1. Ca$_{3}$MgIn (space group Cmcm), (001) surface, 10.9 Å film: HSE12s theoretical band-gap energy 0.0 eV
2. Sr$_{2}$CN$_{2}$F$_{2}$ (space group P$\bar{3}$m1): LDA theoretical band-gap energy 3.7 eV
3. SrSnF$_{6}$ (space group Immm): HSE03 theoretical band-gap energy 7.7 eV
4. CaYPt$_{4}$Sn$_{2}$ (space group P$\bar{6}$m2), (11$\bar{2}$0) surface, 11.3 Å film: HSE theoretical band-gap energy 0.0 eV
5. PbVAsO$_{6}$ (space group P312), (11$\bar{2}$0) surface, 5.0 Å film: HSE theoretical band-gap energy 4.0 eV
6. Mg5Cu4Zn (space group P4/mmm), (101) surface, 9.2 Å film: WC theoretical band-gap energy 0.0 eV
7. Ga$_{3}$N$_{2}$P (space group Cmc2$_{1}$), (010) surface, 8.8 Å film: HISS theoretical band-gap energy 3.0 eV
8. ScAsS (space group P4/nmm), (100) surface, 10.9 Å film: HSE theoretical band-gap energy 0.9 eV